formula  symmetry  system  theory  remark  result
orthorhombic Cd4Se2STe  Cmmm, no. 65  -  DFT (PBEsol)  doubtful  lowest q = 0 optical phonon frequency ν_opt (minus sign if imaginary) -40.75 cm⁻¹
LaAgCdSb2  P3m1  +4.5% shear strain between [11-20] and [1-100]  r2SCAN meta-GGA  -  lowest q = 0 optical phonon frequency ν_opt (minus sign if imaginary) 41.84 cm⁻¹
rhombohedral CdTi2C  R3m, no. 160  -  r2SCAN meta-GGA  -  lowest q = 0 optical phonon frequency ν_opt (minus sign if imaginary) 85.10 cm⁻¹
monoclinic Lu2HfO5  C2/c, no. 15  -  DFT (PBEsol)  -  lowest q = 0 optical phonon frequency ν_opt (minus sign if imaginary) 82.66 cm⁻¹; mean clamped-ion dielectric constant 4.332; polarization-averaged long-wavelength refractive index 2.081
orthorhombic ordered Sn0.5Ge0.5  I212121, no. 24  -  r2SCAN meta-GGA  metallic, and in good metals electrons carry most of the heat; the lattice part leaves out scattering by electrons, so may be too high  lowest q = 0 optical phonon frequency ν_opt (minus sign if imaginary) 54.43 cm⁻¹; lattice thermal conductivity (κxx + κyy + κzz)/3 at 300 K 16.23 W m⁻¹ K⁻¹; orientation-averaged phonon thermal conductivity at 300 K for isotopically pure material 17.10 W m⁻¹ K⁻¹
Ge3SnS2Se2  Cmmm  -  HSE06 hybrid DFT  -  lowest q = 0 optical phonon frequency ν_opt (minus sign if imaginary) -166.6 cm⁻¹
monoclinic Ag3As11  Cm, no. 8  (001) biaxial strain, ε∥ = +2%, ε⊥ = 0  DFT (PBEsol)  -  lowest q = 0 optical phonon frequency ν_opt (minus sign if imaginary) 38.13 cm⁻¹
triclinic GaPS2TeSe  P1, no. 1  -  PET-OMAD-S (machine-learned potential)  -  lowest q = 0 optical phonon frequency ν_opt (minus sign if imaginary) 60.72 cm⁻¹
cubic TiPtSi  F-43m, no. 216  (001) plane strained biaxially by +1%  r2SCAN meta-GGA  -  lowest q = 0 optical phonon frequency ν_opt (minus sign if imaginary) 251.4 cm⁻¹; lattice thermal conductivity (κxx + κyy + κzz)/3 at 300 K 26.91 W m⁻¹ K⁻¹; 300 K lattice thermal conductivity (LTC) transverse to the c axis 26.50 W m⁻¹ K⁻¹; c-axis component of the lattice thermal conductivity tensor at 300 K 27.71 W m⁻¹ K⁻¹; orientation-averaged phonon thermal conductivity at 300 K for isotopically pure material 28.13 W m⁻¹ K⁻¹
CoNi5  P-6m2  -  r2SCAN meta-GGA  -  lowest q = 0 optical phonon frequency ν_opt (minus sign if imaginary) 69.17 cm⁻¹
Cs4Sn3PbSb4  P3m1  -2.4% biaxial strain in the (10-10) plane, other dimensions held  SevenNet-0 (machine-learned potential)  -  lowest q = 0 optical phonon frequency ν_opt (minus sign if imaginary) 18.81 cm⁻¹
NbAu  Cmme  -  DFT (PBEsol)  -  lowest q = 0 optical phonon frequency ν_opt (minus sign if imaginary) 44.26 cm⁻¹
3R-molybdenum(IV) selenide  R3m, no. 160  under uniaxial strain of +1.5% in the [1-100] direction  r2SCAN+D3(BJ)  -  lowest q = 0 optical phonon frequency ν_opt (minus sign if imaginary) 169.6 cm⁻¹
cubic AuNiIn  F-43m, no. 216  -  PET-OMat-S (machine-learned potential)  -  lowest q = 0 optical phonon frequency ν_opt (minus sign if imaginary) 112.0 cm⁻¹
tetragonal titanium nitride iodide (TiNI)  P4/nmm, no. 129  -  vdW-DF2  -  lowest q = 0 optical phonon frequency ν_opt (minus sign if imaginary) -77.28 cm⁻¹
monoclinic Cu2ZrTe3  C2/m, no. 12  6 GPa  r2SCAN meta-GGA  -  lowest q = 0 optical phonon frequency ν_opt (minus sign if imaginary) 43.29 cm⁻¹